Computed values

When CoInAl<sub>2</sub> (space group Cmcm) is calculated with DFT-PBEsol, the softest optical mode frequency at q = 0 (negative if unstable) is 88.47 cm-1.